Computed values

Q: What does HSE06 hybrid DFT give for Rb₂TiCl₄Br₂ (I4/mmm, no. 139) (remark: doubtful: it includes the strain energy of another functional's geometry)?
A: The formation energy is -1.87 eV per atom.

Task: estimate the DFT (PBEsol) result for MgBeGe₂As₄ (I-4, no. 82).
Answer: formation energy -0.16 eV per atom

Task: estimate the r2SCAN+SOC result for Ti₄Si₃Pt (Cmmm, no. 65).
Answer: formation energy -0.70 eV per atom

Q: What does vdW-DF-C09 give for BaSrCdMoO₆ (F-43m, no. 216)?
A: The formation energy is -2.67 eV per atom.

Q: What does rev-vdW-DF2 give for Hf₂Zr₂GeSi (C2, no. 5)?
A: The formation energy is -0.75 eV per atom.

Q: What does HSE06 hybrid DFT give for GdCuMnGe₂ (I-4m2, no. 119)?
A: The formation energy is -0.53 eV per atom.

Q: What does WC give for MgAu₂S₄ (I4₁/a, no. 88) (remark: doubtful: it includes the strain energy of another functional's geometry)?
A: The formation energy is -0.43 eV per atom.

Q: What does SevenNet-l3i5+D3(BJ) (machine-learned potential) give for MgZnHgO₃ (P2/m, no. 10)?
A: The formation energy is -1.49 eV per atom.

Task: estimate the MACE-MPA-0 (machine-learned potential) result for AuIn₃P₂Se₂ (P-4m2, no. 115).
Answer: formation energy -0.27 eV per atom

Task: estimate the DFT (PBEsol) result for Ca₆SeTeS₄ (C2, no. 5).
Answer: formation energy -2.07 eV per atom

Q: What does DFT-LDA give for ZrTa2Ga4 (I4/mmm) (remark: doubtful: it includes the strain energy of another functional's geometry)?
A: The formation energy is -0.40 eV per atom.

Task: estimate the r2SCAN+rVV10 result for Cs2SrMnBr6 (P-3m1).
Answer: formation energy -2.11 eV per atom

Task: estimate the DFT (PBEsol) result for Cd₆S₃Se₂Te (P3m1, no. 156).
Answer: formation energy -0.55 eV per atom

Task: estimate the DFT-LDA result for ZrNbNiSi₃ (Amm2, no. 38).
Answer: formation energy -0.56 eV per atom

Task: estimate the AM05 result for Ti₂Pt₂GeSi (R3m, no. 160) (remark: doubtful: it includes the strain energy of another functional's geometry).
Answer: formation energy -0.92 eV per atom

Task: estimate the SevenNet-0 (machine-learned potential) result for Ba₂ZnO₃ (Immm, no. 71).
Answer: formation energy -1.97 eV per atom

Q: What does WC give for Heusler ScAg₂In (remark: doubtful: it includes the strain energy of another functional's geometry)?
A: The formation energy is -0.36 eV per atom.

Q: What does DFT (PBEsol) give for GaAl₃PAs₃ (Cm, no. 8)?
A: The formation energy is -0.43 eV per atom.

Task: estimate the mBEEF result for Ta4VC2N3 (P3m1).
Answer: formation energy -0.77 eV per atom

Task: estimate the TM result for Mg₆SnS₈ (Fm-3m, no. 225).
Answer: formation energy -1.37 eV per atom

Q: What does DFT-LDA give for CaZnMo₂O₈ (I-4, no. 82) (remark: doubtful: it includes the strain energy of another functional's geometry)?
A: The formation energy is -2.46 eV per atom.

Task: estimate the rVV10 result for Hf4Se4TeS3 (P3m1).
Answer: formation energy -1.36 eV per atom

Q: What does SevenNet-l3i5 (machine-learned potential) give for SnHf₂SiO₈ (Immm, no. 71)?
A: The formation energy is -2.75 eV per atom.

Task: estimate the SOGGA result for Cs₃AgTe (P6₃/m, no. 176).
Answer: formation energy -0.50 eV per atom